{"compound": "Mo2OsTe4 (molybdenum osmium telluride)", "space_group": "P-1, triclinic", "method": "B1WC", "calculated smallest direct gap [eV]": 1.163}
{"compound": "MoFeB2 (molybdenum iron boride)", "space_group": "Pnma, orthorhombic", "method": "SevenNet-l3i5 (machine-learned potential)", "shear modulus (Hill average) [GPa]": 61.64, "Young's modulus (Hill average) [GPa]": 166.1, "Poisson's ratio (Hill average)": 0.347, "longitudinal speed of sound in a polycrystal [km/s]": 5.846, "transverse speed of sound in a polycrystal [km/s]": 2.829, "elastic Debye temperature [K]": 449.4}